Simulation summary

formula, symmetry, case, functional, remark, result
RbKLiAs, P21/m, -, PET-OMat-S (machine-learned potential), -, Hill-averaged shear modulus GH 7.53 GPa; aggregate Young's modulus Y (VRH) 19.28 GPa; Poisson's ratio (Hill) 0.280; longitudinal wave velocity of the polycrystalline aggregate 3.080 km/s; polycrystalline shear wave velocity 1.702 km/s; Debye temperature derived from elastic moduli 176.1 K
V4Co5P5, I-4, -, PET-OMat-S (machine-learned potential), -, Hill-averaged shear modulus GH 81.70 GPa; aggregate Young's modulus Y (VRH) 212.7 GPa; elastic stiffness constant C11 274.4 GPa; elastic stiffness constant C12 127.8 GPa; elastic stiffness constant C13 131.8 GPa; elastic stiffness constant C33 277.9 GPa
Pb7SnTe8, Fm-3m, -, DFT-PBEsol, -, Hill-averaged shear modulus GH 27.75 GPa; aggregate Young's modulus Y (VRH) 69.10 GPa; elastic stiffness constant C11 127.5 GPa; elastic stiffness constant C12 4.01 GPa; elastic stiffness constant C44 15.16 GPa; Poisson's ratio (Hill) 0.245
CrFeIr2, Pmmm, -, MACE-MPA-0 (machine-learned potential), -, Hill-averaged shear modulus GH 162.9 GPa; aggregate Young's modulus Y (VRH) 403.0 GPa; Poisson's ratio (Hill) 0.237; longitudinal wave velocity of the polycrystalline aggregate 5.545 km/s; polycrystalline shear wave velocity 3.256 km/s; Debye temperature derived from elastic moduli 453.5 K
TiRu2Ni3Al4, P4mm, -, SevenNet-0 (machine-learned potential), -, Hill-averaged shear modulus GH 55.15 GPa; aggregate Young's modulus Y (VRH) 150.4 GPa; elastic stiffness constant C11 240.1 GPa; elastic stiffness constant C12 161.3 GPa; elastic stiffness constant C13 150.2 GPa; elastic stiffness constant C33 247.9 GPa
IrB2, Pmmn, -, PET-OMat-S (machine-learned potential), -, Hill-averaged shear modulus GH 66.50 GPa; aggregate Young's modulus Y (VRH) 184.1 GPa; Poisson's ratio (Hill) 0.384; longitudinal wave velocity of the polycrystalline aggregate 5.339 km/s; polycrystalline shear wave velocity 2.316 km/s; Debye temperature derived from elastic moduli 367.1 K
Pb3S2Te, P63mc, -, SevenNet-0 (machine-learned potential), doubtful: the cell is unstable against strain in DFT, Hill-averaged shear modulus GH 2.49 GPa; aggregate Young's modulus Y (VRH) 7.27 GPa; elastic stiffness constant C11 34.17 GPa; elastic stiffness constant C12 33.49 GPa; elastic stiffness constant C13 22.88 GPa; elastic stiffness constant C33 38.70 GPa
Mg2CdBr6, C2/m, -, PET-OMat-S+D3(BJ) (machine-learned potential), -, Hill-averaged shear modulus GH 10.10 GPa; aggregate Young's modulus Y (VRH) 25.86 GPa; Poisson's ratio (Hill) 0.280
Ag8Cu, P-3m1, -, SevenNet-l3i5 (machine-learned potential), -, Hill-averaged shear modulus GH 23.65 GPa; aggregate Young's modulus Y (VRH) 65.58 GPa; elastic stiffness constant C11 134.8 GPa; elastic stiffness constant C12 81.36 GPa; elastic stiffness constant C13 74.12 GPa; elastic stiffness constant C33 139.3 GPa
BiGa2FeO6, R3, -, hybrid DFT (HSE06), not the ground state, Hill-averaged shear modulus GH 70.30 GPa; aggregate Young's modulus Y (VRH) 185.4 GPa; elastic stiffness constant C11 308.1 GPa; elastic stiffness constant C12 154.4 GPa; elastic stiffness constant C13 95.81 GPa; elastic stiffness constant C33 248.1 GPa
Sc3Ni4Zn2, C2/m, in the Sc3Pd4Zn2 lattice, PET-OMat-S (machine-learned potential), -, Hill-averaged shear modulus GH 21.83 GPa; aggregate Young's modulus Y (VRH) 55.81 GPa; Poisson's ratio (Hill) 0.278; longitudinal wave velocity of the polycrystalline aggregate 3.649 km/s; polycrystalline shear wave velocity 2.022 km/s; Debye temperature derived from elastic moduli 259.3 K
Sr2PI, R-3m, -, PET-OMat-S (machine-learned potential), -, Hill-averaged shear modulus GH 16.97 GPa; aggregate Young's modulus Y (VRH) 42.12 GPa; elastic stiffness constant C11 56.41 GPa; elastic stiffness constant C12 14.61 GPa; elastic stiffness constant C13 15.69 GPa; elastic stiffness constant C33 41.44 GPa
NiPt2PdSi4, Pm, -, PET-OMat-S (machine-learned potential), -, Hill-averaged shear modulus GH 60.64 GPa; aggregate Young's modulus Y (VRH) 161.7 GPa; Poisson's ratio (Hill) 0.334; longitudinal wave velocity of the polycrystalline aggregate 5.037 km/s; polycrystalline shear wave velocity 2.517 km/s; Debye temperature derived from elastic moduli 344.9 K
TiCo4Pt, F-43m, -, EAM (force field), -, Hill-averaged shear modulus GH 74.65 GPa; aggregate Young's modulus Y (VRH) 199.7 GPa; elastic stiffness constant C11 282.5 GPa; elastic stiffness constant C12 166.4 GPa; elastic stiffness constant C44 88.35 GPa; Poisson's ratio (Hill) 0.338
Hf2Zr5C3N4, R3m, -, PET-OMat-S (machine-learned potential), -, Hill-averaged shear modulus GH 149.8 GPa; aggregate Young's modulus Y (VRH) 370.1 GPa; elastic stiffness constant C11 431.6 GPa; elastic stiffness constant C12 130.3 GPa; elastic stiffness constant C13 142.0 GPa; elastic stiffness constant C33 406.7 GPa
Ni2Cu4SnBi7, Pm, -, MACE-MPA-0 (machine-learned potential), -, Hill-averaged shear modulus GH 18.68 GPa; aggregate Young's modulus Y (VRH) 51.16 GPa; Poisson's ratio (Hill) 0.369; longitudinal wave velocity of the polycrystalline aggregate 2.976 km/s; polycrystalline shear wave velocity 1.355 km/s; Debye temperature derived from elastic moduli 160.4 K
Hg4STe3, P3m1, -, Stillinger-Weber (force field), -, Hill-averaged shear modulus GH 15.89 GPa; aggregate Young's modulus Y (VRH) 42.88 GPa; elastic stiffness constant C11 70.20 GPa; elastic stiffness constant C12 38.48 GPa; elastic stiffness constant C13 34.12 GPa; elastic stiffness constant C33 73.29 GPa
Li2MgCl2Br2, Cmmm, -, vdW-DF2, -, Hill-averaged shear modulus GH 11.24 GPa; aggregate Young's modulus Y (VRH) 29.39 GPa; Poisson's ratio (Hill) 0.307; longitudinal wave velocity of the polycrystalline aggregate 3.780 km/s; polycrystalline shear wave velocity 1.993 km/s
PtCoNi2Al4, Amm2, -, PET-OMat-S (machine-learned potential), -, Hill-averaged shear modulus GH 59.99 GPa; aggregate Young's modulus Y (VRH) 160.6 GPa; Poisson's ratio (Hill) 0.338; longitudinal wave velocity of the polycrystalline aggregate 5.582 km/s; polycrystalline shear wave velocity 2.759 km/s; Debye temperature derived from elastic moduli 396.0 K
NbCoCu4, F-43m, -, MACE-MPA-0 (machine-learned potential), -, Hill-averaged shear modulus GH 70.28 GPa; aggregate Young's modulus Y (VRH) 186.1 GPa; elastic stiffness constant C11 286.8 GPa; elastic stiffness constant C12 120.8 GPa; elastic stiffness constant C44 62.88 GPa; Poisson's ratio (Hill) 0.324
Na2BrI, Imma, -, PBEsol+D3, -, Hill-averaged shear modulus GH 12.03 GPa; aggregate Young's modulus Y (VRH) 30.54 GPa; Poisson's ratio (Hill) 0.270; longitudinal wave velocity of the polycrystalline aggregate 3.218 km/s; polycrystalline shear wave velocity 1.807 km/s
Ba6SnO8, Fm-3m, in the Sr6SnO8 lattice, SevenNet-0 (machine-learned potential), -, Hill-averaged shear modulus GH 39.51 GPa; aggregate Young's modulus Y (VRH) 109.5 GPa; elastic stiffness constant C11 257.8 GPa; elastic stiffness constant C12 110.9 GPa; elastic stiffness constant C44 25.39 GPa; Poisson's ratio (Hill) 0.386
Mo2Ti3Hf2N7, R3m, -, PET-OMat-S (machine-learned potential), -, Hill-averaged shear modulus GH 114.6 GPa; aggregate Young's modulus Y (VRH) 300.7 GPa; elastic stiffness constant C11 397.9 GPa; elastic stiffness constant C12 176.5 GPa; elastic stiffness constant C13 217.2 GPa; elastic stiffness constant C33 378.2 GPa
InAlPSb, P3m1, -, DFT (r2SCAN), -, Hill-averaged shear modulus GH 32.30 GPa; aggregate Young's modulus Y (VRH) 82.33 GPa; elastic stiffness constant C11 108.2 GPa; elastic stiffness constant C12 41.42 GPa; elastic stiffness constant C13 29.38 GPa